DFT results

At the PET-MAD-S 1.6 (machine-learned potential) level, Li2KAgF4 (space group I-4) shows an elastic Debye temperature of 289.4 K.
According to MACE-MPA-0 (machine-learned potential), Ge2SiC3 (space group Cm) has an elastic Debye temperature of 535.2 K.
At the CHGNet 0.3.0 (machine-learned potential) level, NaAgTiWO6 (space group R3) shows an elastic Debye temperature of 345.2 K.
At the MACE-MPA-0 (machine-learned potential) level, SrCaSn2O6 (strontium calcium tin oxide) (space group Fm-3m) shows an elastic Debye temperature of 537.8 K.
According to SevenNet-l3i5 (machine-learned potential), Al3FeCo2Ni2 (space group I4mm) has an elastic Debye temperature of 433.2 K.
According to PET-OMat-S (machine-learned potential), Au2As3 (gold arsenide) (space group C2/m) has an elastic Debye temperature of 166.7 K.
According to PBEsol, Hf4NbC3N2 (space group Imm2) has an elastic Debye temperature of 581.2 K.
According to EAM (force field), intermetallic Pt3Au (space group Pm-3m) has an elastic Debye temperature of 203.9 K.
According to PBEsol, Ag2InGaTe4 (silver indium gallium telluride) (space group I-4) has an elastic Debye temperature of 173.6 K.
According to PBEsol, AgCu (space group P3m1) has an elastic Debye temperature of 277.7 K.
At the PBE level, InAlS3 (indium aluminum sulfide) (space group R-3) shows an elastic Debye temperature of 353.9 K.
According to r²SCAN+D4, InGaAl2O6 (indium gallium aluminum oxide) (space group R3) has an elastic Debye temperature of 685.2 K.
According to rigid-ion Morse (force field), TiGe2SiO8 (space group Pmmn) has an elastic Debye temperature of 843.9 K.
According to r2SCAN, SnPb2GeSe4 (space group P4/mmm) has an elastic Debye temperature of 236.8 K.
At the MACE-MPA-0 (machine-learned potential) level, KYSO (space group P2/m) shows an elastic Debye temperature of 384.9 K.
According to SevenNet-0+D3(BJ) (machine-learned potential), BaSrHf2O6 (barium strontium hafnium oxide) (space group Cmmm) has an elastic Debye temperature of 482.8 K.
At the MACE-MPA-0 (machine-learned potential) level, Pd3Pt2NiSi3 (palladium platinum nickel silicide) (space group Pm) shows an elastic Debye temperature of 293.7 K.
According to PET-OMat-S (machine-learned potential), Cs8BaPbBr12 (cesium barium lead bromide) (space group R-3) has an elastic Debye temperature of 102.6 K.
According to PBEsol, LuGaB4 (space group Cmmm) has an elastic Debye temperature of 562.1 K.
According to vdW-DF2, Li2TaNbO6 (lithium tantalum niobium oxide) (space group R3) has an elastic Debye temperature of 376.4 K.
According to PBEsol, ordered Na0.75Li0.25Cl (space group Pm-3m) has an elastic Debye temperature of 331.4 K.
According to PBEsol, SnSi3CGe3 (space group Cm) (remark: doubtful) has an elastic Debye temperature of 435.8 K.
At the PBEsol level, YScInN3 (space group C2/m) shows an elastic Debye temperature of 587.9 K.
At the r2SCAN level, TiVC2 (titanium vanadium carbide) (space group P4/mmm) shows an elastic Debye temperature of 975.8 K.